Relaxed structures from a DFT study of Fe on Ga's site at the Ga core of the 30° Shockley partial in GaSb (F-43m)

They can include metastable forms and reference structures, such as a clean host or a free molecule. Learned potentials proposed many of the starting structures, and made any amorphous part.

The defect in the dipole's cell (FeGa287Sb288, charge +1, net moment 4 μB), relaxed in r2SCAN:
576
Lattice="23.1983 -21.2788 1.0439 21.9976 21.2788 -0.9209 0 0 17.3492" pbc="T T T"
Sb 13.515 10.182 -0.39
Ga 16.04 11.057 -0.254
Ga 31.076 11.063 -0.31
Sb 18.604 6.64 -0.199
Sb 26.13 6.624 -0.163
Ga 21.115 7.514 -0.164
Ga 28.626 7.503 -0.217
Sb 21.085 10.171 -0.181
Sb 28.592 10.155 -0.226
Ga 23.592 11.048 -0.174
Sb 16.066 13.724 -0.228
Ga 18.585 14.607 -0.159
Ga 26.092 14.588 -0.168
Sb 23.71 3.086 -0.076
Ga 18.672 3.985 -0.125
Ga 26.204 3.971 -0.101
Sb 23.591 13.705 -0.139
Sb 26.119 17.245 -0.089
Sb 18.652 17.273 -0.071
Ga 21.176 18.16 -0.038
Ga 23.831 0.433 0.056
Ga 16.462 0.45 0.06
Sb 14.019 -0.482 0.151
Ga 14.037 -3.145 0.306
Ga 29.068 -3.097 0.268
Sb 31.691 -7.502 0.434
Sb 34.223 -3.877 0.433
Ga 11.61 -6.83 0.503
Ga 34.209 -6.565 0.534
Sb 11.628 -4.216 0.509
Sb 9.079 -7.584 0.64
Ga 6.608 -3.131 0.77
Ga 36.763 -3.011 0.914
Sb 6.65 -0.453 0.932
Ga 4.214 0.484 1.043
Sb 44.576 -0.451 1.168
Ga 42.091 0.455 1.222
Sb 4.567 3.124 1.304
Sb 36.912 -0.351 1.381
Ga 7.124 3.991 1.373
Sb 7.181 6.652 1.478
Ga 37.325 4.056 1.624
Sb 37.359 6.695 1.667
Ga 9.717 7.502 1.692
Sb 12.36 3.045 1.831
Sb 34.843 3.205 1.844
Ga 32.364 7.56 1.805
Sb 32.343 10.2 1.83
Ga 12.255 11.099 1.752
Ga 14.867 3.977 1.949
Sb 14.811 6.637 1.861
Sb 29.889 6.633 1.942
Sb 17.309 10.181 1.929
Sb 10.367 -0.676 2.004
Ga 29.951 3.977 2.014
Sb 22.374 6.627 2.014
Ga 17.328 7.519 1.954
Ga 24.876 7.505 2.007
Sb 24.842 10.159 1.991
Ga 27.341 11.037 1.951
Ga 19.823 11.06 1.981
Sb 19.835 13.722 2.016
Sb 27.331 13.688 1.982
Ga 22.347 14.6 2.038
Sb 32.518 -0.439 2.146
Sb 19.943 3.093 2.068
Sb 27.466 3.088 2.071
Ga 22.445 3.972 2.08
Sb 22.399 17.259 2.126
Ga 24.906 18.154 2.105
Sb 25.133 -0.453 2.215
Ga 20.098 0.443 2.245
Ga 27.626 0.434 2.174
Ga 22.766 -17.262 2.345
Sb 17.61 -0.449 2.29
Ga 12.735 0.437 2.263
Sb 20.26 -18.162 2.382
Sb 22.836 -14.607 2.433
Ga 25.347 -13.722 2.442
Ga 22.833 -6.639 2.443
Sb 22.771 -3.984 2.373
Ga 17.755 -3.103 2.398
Ga 25.275 -3.105 2.378
Ga 17.852 -13.705 2.501
Sb 17.856 -11.055 2.526
Sb 25.371 -11.064 2.475
Ga 20.355 -10.174 2.477
Ga 27.886 -10.185 2.521
Sb 20.331 -7.521 2.459
Sb 27.877 -7.527 2.495
Ga 15.315 -6.663 2.539
Sb 15.274 -4.008 2.484
Sb 30.351 -3.981 2.48
Ga 32.86 -3.056 2.532
Ga 30.392 -6.641 2.577
Ga 10.337 -3.265 2.615
Sb 32.942 -11.096 2.685
Ga 12.851 -10.225 2.665
Sb 12.836 -7.582 2.695
Sb 35.475 -7.498 2.738
Ga 34.805 0.692 2.706
Ga 7.826 -6.715 2.826
Sb 7.841 -4.072 2.885
Ga 38.004 -6.643 2.97
Ga 8.111 0.454 2.992
Sb 38.062 -3.974 3.057
Ga 40.609 -3.117 3.154
Sb 3.04 -0.456 3.21
Ga 0.565 0.461 3.276
Sb 40.876 -0.462 3.388
Ga 38.407 0.407 3.501
Sb 8.432 3.069 3.528
Sb 38.54 3.093 3.746
Ga 10.999 3.885 3.923
Sb 10.995 6.576 3.893
Ga 36.113 7.557 3.857
Sb 13.516 10.182 3.948
Ga 33.631 4.167 3.998
Sb 33.593 6.774 3.987
Ga 13.515 7.502 4.004
Ga 31.095 11.052 4.024
Sb 18.598 6.633 4.139
Ga 28.637 7.516 4.115
Sb 28.599 10.167 4.109
Ga 16.036 11.066 4.083
Sb 16.055 13.736 4.112
Sb 16.151 3.091 4.162
Sb 31.212 3.09 4.167
Ga 18.666 3.975 4.216
Ga 26.207 3.97 4.235
Sb 26.142 6.625 4.172
Ga 21.109 7.512 4.173
Sb 21.084 10.171 4.152
Ga 23.592 11.051 4.162
Sb 23.601 13.71 4.194
Ga 18.579 14.602 4.189
Ga 26.106 14.595 4.167
Sb 26.155 17.256 4.242
Ga 31.277 0.409 4.326
Sb 23.715 3.089 4.259
Sb 18.637 17.261 4.285
Ga 21.156 18.155 4.308
Sb 28.806 -0.456 4.4
Sb 21.395 -0.448 4.399
Ga 16.294 0.446 4.429
Ga 23.882 0.437 4.377
Sb 23.997 -18.157 4.51
Ga 26.52 -17.258 4.523
Ga 21.511 -3.101 4.532
Sb 13.792 -0.477 4.545
Ga 19.022 -17.268 4.571
Sb 26.597 -14.602 4.615
Ga 21.586 -13.72 4.61
Sb 21.602 -11.063 4.643
Ga 24.108 -10.18 4.64
Sb 24.09 -7.524 4.621
Ga 19.078 -6.643 4.63
Ga 26.6 -6.649 4.648
Sb 19.02 -3.99 4.564
Sb 26.544 -3.994 4.57
Ga 14.011 -3.126 4.647
Ga 29.051 -3.101 4.612
Sb 19.087 -14.611 4.651
Ga 29.121 -13.723 4.68
Sb 29.157 -11.059 4.704
Ga 16.607 -10.181 4.706
Sb 16.584 -7.532 4.693
Sb 14.122 -11.088 4.801
Ga 31.683 -10.178 4.826
Sb 31.698 -7.501 4.77
Ga 11.548 -6.655 4.849
Sb 34.246 -3.879 4.768
Ga 34.217 -6.564 4.868
Sb 11.524 -3.984 4.861
Sb 9.073 -7.578 4.978
Ga 6.668 -3.143 5.1
Ga 36.814 -3.077 5.236
Sb 6.911 -0.476 5.206
Ga 34.889 0.703 5.212
Ga 4.41 0.456 5.331
Sb 44.505 -0.455 5.545
Ga 42.027 0.455 5.627
Sb 4.593 3.112 5.63
Sb 37.18 -0.461 5.692
Ga 7.137 3.982 5.691
Sb 7.191 6.646 5.803
Ga 37.345 4.063 5.929
Sb 37.367 6.699 6.003
Ga 9.723 7.5 6.022
Sb 34.875 3.203 6.094
Ga 12.254 11.099 6.089
Sb 12.321 3.026 6.188
Sb 14.798 6.62 6.204
Ga 32.356 7.572 6.191
Sb 32.341 10.208 6.19
Ga 14.846 3.953 6.294
Ga 29.942 3.984 6.313
Sb 22.376 6.629 6.348
Sb 29.882 6.638 6.281
Ga 17.318 7.509 6.29
Ga 24.879 7.504 6.339
Sb 17.306 10.172 6.261
Sb 24.84 10.158 6.327
Ga 19.823 11.049 6.318
Ga 27.34 11.032 6.29
Sb 27.325 13.683 6.325
Sb 32.74 -0.381 6.431
Sb 19.949 3.094 6.403
Sb 27.459 3.088 6.412
Ga 22.449 3.974 6.416
Sb 19.842 13.709 6.35
Ga 22.353 14.596 6.37
Ga 24.917 18.158 6.429
Ga 20.125 0.444 6.541
Sb 22.41 17.255 6.452
Sb 17.645 -0.453 6.561
Sb 25.098 -0.455 6.583
Ga 27.577 0.435 6.56
Sb 20.249 -18.161 6.728
Ga 22.756 -17.26 6.691
Sb 22.767 -3.986 6.716
Ga 17.758 -3.106 6.722
Ga 25.269 -3.107 6.719
Sb 22.83 -14.605 6.773
Ga 17.858 -13.703 6.833
Ga 25.34 -13.714 6.782
Sb 25.371 -11.056 6.812
Ga 20.355 -10.173 6.817
Sb 20.328 -7.52 6.803
Sb 27.887 -7.516 6.831
Ga 22.829 -6.64 6.785
Sb 15.277 -4.012 6.803
Sb 30.376 -3.959 6.811
Ga 12.568 0.421 6.763
Sb 17.858 -11.054 6.867
Ga 27.889 -10.177 6.861
Ga 15.322 -6.666 6.864
Ga 30.406 -6.624 6.91
Ga 32.89 -3.018 6.854
Sb 32.943 -11.099 7.021
Ga 12.851 -10.227 6.968
Sb 12.84 -7.586 6.961
Sb 35.47 -7.5 7.079
Ga 10.307 -3.261 7.139
Ga 7.819 -6.726 7.17
Ga 37.999 -6.65 7.326
Sb 7.817 -4.086 7.258
Sb 38.044 -3.985 7.429
Ga 40.586 -3.114 7.508
Sb 3.104 -0.45 7.475
Ga 7.936 0.479 7.495
Ga 0.63 0.461 7.556
Sb 10.289 -0.669 7.75
Sb 40.77 -0.451 7.791
Ga 38.287 0.484 7.942
Sb 8.392 3.09 7.884
Sb 38.514 3.141 8.095
Sb 10.984 6.582 8.234
Ga 36.111 7.564 8.192
Ga 10.976 3.896 8.272
Ga 33.643 4.01 8.314
Sb 33.628 6.666 8.316
Ga 13.508 7.502 8.342
Sb 13.515 10.18 8.284
Sb 28.592 10.155 8.449
Ga 16.041 11.052 8.42
Ga 31.076 11.063 8.366
Sb 16.069 13.717 8.446
Sb 16.169 3.088 8.497
Sb 31.178 3.12 8.495
Ga 18.672 3.986 8.549
Sb 18.604 6.641 8.475
Sb 26.131 6.625 8.512
Ga 21.114 7.514 8.51
Ga 28.626 7.503 8.458
Sb 21.084 10.171 8.493
Ga 23.591 11.048 8.5
Sb 23.591 13.705 8.535
Ga 18.591 14.595 8.52
Ga 26.091 14.588 8.506
Ga 31.407 0.478 8.575
Sb 23.71 3.087 8.6
Ga 26.205 3.972 8.575
Sb 26.119 17.245 8.585
Sb 18.659 17.255 8.608
Ga 21.18 18.155 8.638
Sb 28.915 -0.446 8.7
Ga 23.832 0.434 8.732
Ga 16.461 0.45 8.735
Sb 24.011 -18.158 8.838
Ga 26.532 -17.26 8.849
Sb 14.018 -0.482 8.825
Sb 21.342 -0.448 8.751
Ga 19.019 -17.265 8.919
Sb 26.602 -14.604 8.942
Sb 19.004 -3.986 8.904
Sb 26.555 -3.984 8.905
Ga 21.498 -3.1 8.871
Ga 29.067 -3.097 8.942
Sb 19.082 -14.608 8.99
Ga 21.583 -13.72 8.95
Ga 29.128 -13.734 9.01
Sb 21.605 -11.063 8.98
Sb 29.158 -11.067 9.038
Ga 16.596 -10.185 9.044
Ga 24.111 -10.178 8.979
Sb 16.569 -7.533 9.035
Sb 24.098 -7.521 8.958
Ga 19.063 -6.641 8.969
Ga 26.609 -6.641 8.984
Ga 14.037 -3.145 8.981
Sb 14.099 -11.066 9.14
Sb 31.691 -7.504 9.108
Sb 34.224 -3.88 9.109
Ga 31.681 -10.182 9.162
Ga 11.611 -6.831 9.179
Ga 34.209 -6.567 9.209
Sb 11.628 -4.216 9.184
Sb 9.079 -7.584 9.315
Ga 6.607 -3.131 9.444
Ga 36.771 -3.046 9.593
Sb 6.649 -0.453 9.605
Ga 4.213 0.483 9.716
Sb 44.6 -0.457 9.85
Ga 42.127 0.45 9.914
Sb 4.566 3.123 9.978
Ga 7.122 3.99 10.048
Sb 36.947 -0.403 10.08
Sb 7.18 6.651 10.153
Ga 37.32 4.052 10.306
Sb 37.36 6.69 10.343
Ga 9.717 7.5 10.366
Ga 12.255 11.095 10.426
Sb 12.359 3.045 10.505
Sb 34.838 3.214 10.515
Sb 14.81 6.636 10.536
Ga 32.364 7.562 10.484
Sb 32.343 10.201 10.507
Ga 14.866 3.976 10.624
Sb 29.889 6.634 10.618
Ga 17.328 7.518 10.629
Sb 17.309 10.178 10.604
Ga 27.341 11.037 10.625
Sb 10.365 -0.676 10.677
Sb 19.942 3.094 10.743
Sb 27.467 3.088 10.748
Ga 29.952 3.979 10.69
Sb 22.373 6.628 10.689
Ga 24.875 7.505 10.681
Sb 24.841 10.159 10.666
Ga 19.824 11.055 10.659
Sb 19.838 13.715 10.695
Sb 27.331 13.688 10.656
Ga 22.349 14.597 10.714
Sb 32.532 -0.435 10.825
Ga 22.444 3.973 10.755
Sb 22.401 17.255 10.802
Ga 24.908 18.153 10.781
Sb 25.135 -0.452 10.892
Ga 12.733 0.437 10.937
Ga 20.097 0.444 10.92
Ga 27.629 0.435 10.853
Ga 22.767 -17.262 11.023
Sb 22.772 -3.984 11.047
Sb 17.61 -0.448 10.965
Sb 20.265 -18.165 11.06
Sb 22.836 -14.608 11.107
Ga 25.346 -13.722 11.117
Sb 25.37 -11.064 11.149
Sb 20.331 -7.521 11.134
Ga 22.833 -6.639 11.117
Ga 17.755 -3.102 11.072
Ga 25.274 -3.104 11.052
Ga 17.853 -13.708 11.175
Sb 17.857 -11.058 11.201
Ga 20.354 -10.175 11.151
Ga 27.886 -10.185 11.195
Sb 27.878 -7.526 11.169
Ga 15.315 -6.662 11.214
Sb 15.273 -4.007 11.159
Sb 30.353 -3.98 11.154
Ga 32.862 -3.056 11.207
Ga 12.852 -10.226 11.344
Ga 30.393 -6.64 11.25
Ga 10.337 -3.265 11.289
Ga 34.833 0.697 11.341
Sb 32.941 -11.099 11.359
Sb 12.837 -7.583 11.372
Sb 35.475 -7.504 11.412
Ga 7.825 -6.716 11.501
Ga 38.009 -6.661 11.648
Sb 7.841 -4.072 11.559
Sb 38.068 -4 11.732
Ga 8.109 0.453 11.666
Ga 40.614 -3.129 11.829
Sb 3.051 -0.458 11.89
Ga 0.58 0.459 11.954
Sb 40.899 -0.475 12.07
Ga 38.43 0.385 12.176
Sb 8.432 3.069 12.202
Sb 38.542 3.075 12.418
Ga 36.119 7.547 12.534
Ga 10.999 3.884 12.597
Sb 10.995 6.575 12.567
Sb 13.515 10.18 12.623
Ga 33.637 4.163 12.679
Sb 33.596 6.77 12.665
Ga 13.514 7.501 12.678
Ga 31.094 11.052 12.701
Sb 16.151 3.091 12.836
Sb 31.215 3.091 12.844
Sb 18.597 6.633 12.815
Sb 26.141 6.626 12.847
Ga 21.109 7.511 12.849
Ga 28.636 7.517 12.791
Sb 21.085 10.169 12.83
Sb 28.598 10.168 12.784
Ga 16.037 11.061 12.761
Ga 23.593 11.05 12.838
Sb 16.056 13.729 12.792
Ga 26.107 14.594 12.842
Sb 23.714 3.089 12.934
Ga 18.665 3.976 12.891
Ga 26.207 3.97 12.91
Sb 23.602 13.709 12.871
Ga 18.579 14.598 12.867
Sb 26.156 17.255 12.919
Ga 31.292 0.412 13.005
Sb 18.636 17.26 12.964
Ga 21.157 18.152 12.984
Sb 28.819 -0.454 13.076
Sb 21.394 -0.448 13.074
Ga 16.293 0.446 13.104
Ga 23.881 0.437 13.052
Sb 23.998 -18.158 13.186
Ga 19.022 -17.276 13.249
Ga 26.521 -17.259 13.199
Sb 19.019 -3.991 13.238
Sb 26.545 -3.993 13.244
Ga 21.511 -3.101 13.206
Sb 13.791 -0.477 13.219
Sb 19.087 -14.617 13.325
Sb 26.596 -14.603 13.289
Ga 21.586 -13.723 13.284
Sb 21.602 -11.065 13.317
Ga 24.108 -10.181 13.314
Sb 24.091 -7.524 13.296
Ga 19.078 -6.644 13.304
Ga 26.601 -6.648 13.323
Ga 14.01 -3.126 13.321
Ga 29.053 -3.1 13.286
Ga 29.121 -13.724 13.355
Sb 29.156 -11.06 13.378
Ga 16.607 -10.182 13.379
Sb 16.584 -7.533 13.368
Sb 31.696 -7.504 13.444
Sb 34.239 -3.887 13.441
Sb 14.124 -11.095 13.479
Ga 31.682 -10.181 13.5
Ga 11.548 -6.654 13.524
Ga 34.216 -6.572 13.542
Sb 11.523 -3.983 13.536
Sb 9.072 -7.577 13.653
Ga 6.668 -3.144 13.775
Ga 36.806 -3.086 13.891
Sb 6.915 -0.477 13.883
Ga 34.929 0.685 13.869
Ga 4.416 0.455 14.009
Sb 44.518 -0.459 14.223
Ga 42.042 0.447 14.307
Sb 4.595 3.112 14.305
Sb 37.236 -0.493 14.387
Ga 7.138 3.982 14.366
Sb 7.192 6.646 14.478
Ga 37.362 4.036 14.617
Sb 37.376 6.682 14.683
Ga 9.724 7.5 14.697
Sb 34.886 3.184 14.769
Ga 12.254 11.098 14.764
Sb 12.321 3.026 14.863
Sb 14.798 6.62 14.879
Ga 32.358 7.569 14.867
Sb 17.306 10.171 14.939
Sb 32.342 10.206 14.865
Ga 14.847 3.953 14.969
Ga 29.943 3.984 14.989
Sb 22.376 6.628 15.024
Sb 29.882 6.638 14.956
Ga 17.318 7.508 14.967
Ga 24.878 7.504 15.014
Sb 24.84 10.157 15.002
Ga 19.823 11.049 14.995
Ga 27.339 11.032 14.965
Sb 19.842 13.71 15.028
Sb 27.325 13.683 15.001
Ga 22.353 14.596 15.047
Sb 32.764 -0.382 15.106
Sb 19.948 3.094 15.078
Sb 27.46 3.088 15.087
Ga 22.448 3.973 15.091
Sb 22.411 17.255 15.129
Ga 24.918 18.157 15.105
Sb 17.644 -0.454 15.235
Ga 20.124 0.444 15.216
Ga 27.579 0.434 15.232
Sb 25.099 -0.456 15.256
Sb 20.247 -18.165 15.409
Ga 22.755 -17.261 15.366
Sb 22.83 -14.605 15.447
Sb 22.768 -3.987 15.39
Ga 17.757 -3.107 15.396
Ga 25.27 -3.107 15.393
Ga 12.569 0.421 15.439
Ga 17.86 -13.703 15.505
Ga 25.341 -13.714 15.456
Sb 17.858 -11.054 15.54
Sb 25.371 -11.056 15.487
Ga 20.356 -10.174 15.491
Ga 27.889 -10.177 15.535
Sb 20.328 -7.521 15.477
Sb 27.888 -7.515 15.506
Ga 15.321 -6.666 15.538
Ga 22.83 -6.641 15.459
Sb 15.277 -4.012 15.478
Sb 30.376 -3.959 15.484
Ga 32.89 -3.02 15.53
Ga 12.851 -10.227 15.642
Sb 12.84 -7.586 15.635
Ga 30.407 -6.624 15.584
Sb 32.942 -11.099 15.695
Sb 35.469 -7.501 15.754
Ga 7.819 -6.726 15.845
Ga 10.307 -3.26 15.814
Sb 7.817 -4.086 15.933
Ga 37.996 -6.645 15.999
Sb 38.036 -3.979 16.102
Ga 40.576 -3.096 16.174
Sb 3.106 -0.451 16.153
Ga 0.631 0.46 16.236
Ga 7.938 0.48 16.172
Sb 10.29 -0.668 16.426
Sb 40.699 -0.417 16.44
Fe 38.227 0.466 16.617
Sb 8.394 3.091 16.559
Sb 38.527 3.077 16.79
Ga 10.977 3.897 16.947
Sb 10.985 6.583 16.909
Ga 36.113 7.559 16.862
Ga 33.651 3.997 16.991
Sb 33.63 6.656 16.988
Ga 13.509 7.503 17.017
Ga 31.411 0.475 17.243
Sb 16.17 3.088 17.172
Sb 31.18 3.118 17.168
Sb 21.341 -0.449 17.424
Sb 28.917 -0.447 17.371
Sb 24.012 -18.158 17.513
Ga 26.533 -17.26 17.523
Ga 21.498 -3.101 17.545
Ga 19.007 -17.254 17.593
Sb 26.603 -14.604 17.617
Ga 21.587 -13.719 17.625
Sb 24.098 -7.521 17.632
Ga 19.063 -6.642 17.644
Sb 19.004 -3.987 17.578
Sb 26.556 -3.984 17.579
Sb 19.083 -14.6 17.666
Ga 29.129 -13.733 17.685
Sb 21.606 -11.062 17.655
Sb 29.159 -11.066 17.713
Ga 16.595 -10.186 17.718
Ga 24.112 -10.178 17.654
Sb 16.568 -7.533 17.708
Ga 26.609 -6.641 17.658
Sb 14.099 -11.069 17.812
Ga 31.682 -10.181 17.836
